First-principles data

Within r2SCAN+rVV10, rhombohedral ordered Na0.5Li0.5PbBr3 (space group R3) is found to have a Na root mean square displacement (1D RMSD) at 0 K of 0.074 Å, a Li root mean square displacement (1D RMSD) at 0 K of 0.114 Å, a Pb root mean square displacement (1D RMSD) at 0 K of 0.044 Å and a Br root mean square displacement (1D RMSD) at 0 K of 0.056 Å. Within DFT (r2SCAN), monoclinic Ba1 S3 V1 (space group Cc) is found to have a Ba root mean square displacement (1D RMSD) at 0 K of 0.045 Å, a V root mean square displacement (1D RMSD) at 0 K of 0.043 Å and a S root mean square displacement (1D RMSD) at 0 K of 0.057 Å. triclinic ordered CuIn0.5Al0.5SeS (space group P1) was studied in DFT (r2SCAN), where its Cu root mean square displacement (1D RMSD) at 0 K equals 0.054 Å, its In root mean square displacement (1D RMSD) at 0 K equals 0.041 Å, its Al root mean square displacement (1D RMSD) at 0 K equals 0.052 Å, its Se root mean square displacement (1D RMSD) at 0 K equals 0.042 Å and its S root mean square displacement (1D RMSD) at 0 K equals 0.050 Å. Within DFT (r2SCAN), LaIrP (space group I41md) is found to have a La root mean square displacement (1D RMSD) at 0 K of 0.036 Å, an Ir root mean square displacement (1D RMSD) at 0 K of 0.033 Å and a P root mean square displacement (1D RMSD) at 0 K of 0.049 Å. Within r2SCAN+rVV10, Ag2TeSeS2 (space group Cc) is found to have an Ag root mean square displacement (1D RMSD) at 0 K of 0.057 Å, a Te root mean square displacement (1D RMSD) at 0 K of 0.042 Å, a Se root mean square displacement (1D RMSD) at 0 K of 0.048 Å and a S root mean square displacement (1D RMSD) at 0 K of 0.059 Å. Within DFT (r2SCAN), tetragonal Be1 Cd4 S5 (space group I-4) is found to have a Cd root mean square displacement (1D RMSD) at 0 K of 0.045 Å, a Be root mean square displacement (1D RMSD) at 0 K of 0.070 Å and a S root mean square displacement (1D RMSD) at 0 K of 0.052 Å. Within DFT (r2SCAN), CaHfSi2O7 (space group C2) is found to have a Ca root mean square displacement (1D RMSD) at 0 K of 0.052 Å, a Hf root mean square displacement (1D RMSD) at 0 K of 0.028 Å, a Si root mean square displacement (1D RMSD) at 0 K of 0.040 Å and an O root mean square displacement (1D RMSD) at 0 K of 0.056 Å. Within r2SCAN+rVV10, BaAg2ZrS4 (space group I222) is found to have an Ag root mean square displacement (1D RMSD) at 0 K of 0.054 Å, a Ba root mean square displacement (1D RMSD) at 0 K of 0.043 Å, a Zr root mean square displacement (1D RMSD) at 0 K of 0.043 Å and a S root mean square displacement (1D RMSD) at 0 K of 0.058 Å. Within r2SCAN+U, monoclinic F1 Fe1 O4 Se1 (space group C2/c) is found to have a Fe root mean square displacement (1D RMSD) at 0 K of 0.041 Å, a Se root mean square displacement (1D RMSD) at 0 K of 0.036 Å, an O root mean square displacement (1D RMSD) at 0 K of 0.063 Å and a F root mean square displacement (1D RMSD) at 0 K of 0.065 Å. Within DFT (r2SCAN), hexagonal Ba2 Ir1 O6 (space group P63mc) is found to have a Ba root mean square displacement (1D RMSD) at 0 K of 0.040 Å, an Ir root mean square displacement (1D RMSD) at 0 K of 0.030 Å and an O root mean square displacement (1D RMSD) at 0 K of 0.064 Å. Within r2SCAN+rVV10, monoclinic Ag2 Ba1 Se2 Si1 Te2 (space group C2) is found to have an Ag root mean square displacement (1D RMSD) at 0 K of 0.059 Å, a Ba root mean square displacement (1D RMSD) at 0 K of 0.044 Å, a Si root mean square displacement (1D RMSD) at 0 K of 0.050 Å, a Te root mean square displacement (1D RMSD) at 0 K of 0.042 Å and a Se root mean square displacement (1D RMSD) at 0 K of 0.048 Å. monoclinic Be2 F5 Rb1 (space group C2) was studied in DFT (r2SCAN), where its Rb root mean square displacement (1D RMSD) at 0 K equals 0.055 Å, its Be root mean square displacement (1D RMSD) at 0 K equals 0.065 Å and its F root mean square displacement (1D RMSD) at 0 K equals 0.071 Å. Within r2SCAN+rVV10, ZnInAlTeSe3 (space group P1) is found to have a Zn root mean square displacement (1D RMSD) at 0 K of 0.050 Å, an In root mean square displacement (1D RMSD) at 0 K of 0.042 Å, an Al root mean square displacement (1D RMSD) at 0 K of 0.053 Å, a Te root mean square displacement (1D RMSD) at 0 K of 0.040 Å and a Se root mean square displacement (1D RMSD) at 0 K of 0.045 Å. orthorhombic Co1 Fe1 O12 Ta4 (space group Cmmm) was studied in r2SCAN+U, where its Co root mean square displacement (1D RMSD) at 0 K equals 0.041 Å, its Fe root mean square displacement (1D RMSD) at 0 K equals 0.042 Å, its Ta root mean square displacement (1D RMSD) at 0 K equals 0.029 Å and its O root mean square displacement (1D RMSD) at 0 K equals 0.054 Å. tetragonal Cu2 Fe1 In1 Se4 (space group I-42m) was studied in DFT (r2SCAN), where its Cu root mean square displacement (1D RMSD) at 0 K equals 0.053 Å, its Fe root mean square displacement (1D RMSD) at 0 K equals 0.047 Å, its In root mean square displacement (1D RMSD) at 0 K equals 0.042 Å and its Se root mean square displacement (1D RMSD) at 0 K equals 0.044 Å. triclinic F6 In1 Sn1 V1 (space group P1) was studied in r2SCAN+U+rVV10, where its In root mean square displacement (1D RMSD) at 0 K equals 0.051 Å, its Sn root mean square displacement (1D RMSD) at 0 K equals 0.045 Å, its V root mean square displacement (1D RMSD) at 0 K equals 0.046 Å and its F root mean square displacement (1D RMSD) at 0 K equals 0.072 Å. Within DFT (r2SCAN), rhombohedral As1 Ge1 P1 Zn1 (space group R3m) is found to have a Zn root mean square displacement (1D RMSD) at 0 K of 0.048 Å, a Ge root mean square displacement (1D RMSD) at 0 K of 0.042 Å, an As root mean square displacement (1D RMSD) at 0 K of 0.041 Å and a P root mean square displacement (1D RMSD) at 0 K of 0.049 Å. Within r2SCAN+rVV10, monoclinic Cd1 Cu2 Ge1 Se3 Te1 (space group Cm) is found to have a Cu root mean square displacement (1D RMSD) at 0 K of 0.054 Å, a Cd root mean square displacement (1D RMSD) at 0 K of 0.047 Å, a Ge root mean square displacement (1D RMSD) at 0 K of 0.042 Å, a Te root mean square displacement (1D RMSD) at 0 K of 0.040 Å and a Se root mean square displacement (1D RMSD) at 0 K of 0.044 Å. rhombohedral S3 Sb1 Tl3 (space group R3m) was studied in r2SCAN+rVV10, where its Tl root mean square displacement (1D RMSD) at 0 K equals 0.047 Å, its Sb root mean square displacement (1D RMSD) at 0 K equals 0.043 Å and its S root mean square displacement (1D RMSD) at 0 K equals 0.063 Å. Within r2SCAN+rVV10, monoclinic Ag2 Hg1 Se2 Si1 Te2 (space group C2) is found to have an Ag root mean square displacement (1D RMSD) at 0 K of 0.059 Å, a Hg root mean square displacement (1D RMSD) at 0 K of 0.051 Å, a Si root mean square displacement (1D RMSD) at 0 K of 0.051 Å, a Te root mean square displacement (1D RMSD) at 0 K of 0.044 Å and a Se root mean square displacement (1D RMSD) at 0 K of 0.047 Å. monoclinic H2 K1 O3 P1 S1 (space group Cm) was studied in DFT (r2SCAN), where its K root mean square displacement (1D RMSD) at 0 K equals 0.068 Å, its H root mean square displacement (1D RMSD) at 0 K equals 0.124 Å, its P root mean square displacement (1D RMSD) at 0 K equals 0.048 Å, its O root mean square displacement (1D RMSD) at 0 K equals 0.067 Å and its S root mean square displacement (1D RMSD) at 0 K equals 0.062 Å. Within DFT (r2SCAN), RbGa3 (space group I-4m2) is found to have a Rb root mean square displacement (1D RMSD) at 0 K of 0.053 Å and a Ga root mean square displacement (1D RMSD) at 0 K of 0.047 Å. Within DFT (r2SCAN), Dion–Jacobson CsBiNb2O7 is found to have a Cs root mean square displacement (1D RMSD) at 0 K of 0.047 Å, a Bi root mean square displacement (1D RMSD) at 0 K of 0.033 Å, a Nb root mean square displacement (1D RMSD) at 0 K of 0.033 Å and an O root mean square displacement (1D RMSD) at 0 K of 0.061 Å. trigonal Al1 I1 O6 Pb1 (space group P312) was studied in DFT (r2SCAN), where its Pb root mean square displacement (1D RMSD) at 0 K equals 0.036 Å, its Al root mean square displacement (1D RMSD) at 0 K equals 0.045 Å, its I root mean square displacement (1D RMSD) at 0 K equals 0.029 Å and its O root mean square displacement (1D RMSD) at 0 K equals 0.055 Å. Within r2SCAN+rVV10, orthorhombic Au2 Ba1 Se4 Sn1 (space group I222) is found to have a Ba root mean square displacement (1D RMSD) at 0 K of 0.048 Å, an Au root mean square displacement (1D RMSD) at 0 K of 0.042 Å, a Sn root mean square displacement (1D RMSD) at 0 K of 0.041 Å and a Se root mean square displacement (1D RMSD) at 0 K of 0.047 Å. MoO3 (space group P63) was studied in DFT (r2SCAN), where its Mo root mean square displacement (1D RMSD) at 0 K equals 0.033 Å and its O root mean square displacement (1D RMSD) at 0 K equals 0.057 Å. rhombohedral Mg1 O3 Pb1 (space group R3c) was studied in DFT (r2SCAN), where its Pb root mean square displacement (1D RMSD) at 0 K equals 0.028 Å, its Mg root mean square displacement (1D RMSD) at 0 K equals 0.049 Å and its O root mean square displacement (1D RMSD) at 0 K equals 0.054 Å. Within r2SCAN+rVV10, AtCl3 (space group Cmc21) is found to have an At root mean square displacement (1D RMSD) at 0 K of 0.041 Å and a Cl root mean square displacement (1D RMSD) at 0 K of 0.070 Å. tetragonal Ag2 Cu1 In1 S4 (space group I-4) was studied in DFT (r2SCAN), where its Ag root mean square displacement (1D RMSD) at 0 K equals 0.051 Å, its Cu root mean square displacement (1D RMSD) at 0 K equals 0.051 Å, its In root mean square displacement (1D RMSD) at 0 K equals 0.045 Å and its S root mean square displacement (1D RMSD) at 0 K equals 0.055 Å. monoclinic Al2 Ga1 Sb3 (space group Cc) was studied in r2SCAN+rVV10, where its Ga root mean square displacement (1D RMSD) at 0 K equals 0.045 Å, its Al root mean square displacement (1D RMSD) at 0 K equals 0.054 Å and its Sb root mean square displacement (1D RMSD) at 0 K equals 0.039 Å. cubic Mg1 Mo2 O4 (space group Fd-3m) was studied in r2SCAN+U, where its Mg root mean square displacement (1D RMSD) at 0 K equals 0.049 Å, its Mo root mean square displacement (1D RMSD) at 0 K equals 0.033 Å and its O root mean square displacement (1D RMSD) at 0 K equals 0.053 Å. PON (space group I212121) was studied in DFT (r2SCAN), where its P root mean square displacement (1D RMSD) at 0 K equals 0.039 Å, its O root mean square displacement (1D RMSD) at 0 K equals 0.054 Å and its N root mean square displacement (1D RMSD) at 0 K equals 0.055 Å.